{"compound": "orthorhombic Cs2NiSb2", "space_group": "Immm, no. 71", "method": "r2SCAN", "remark": "the magnetic order is undecided", "net magnetic moment [μB/atom]": 0.00}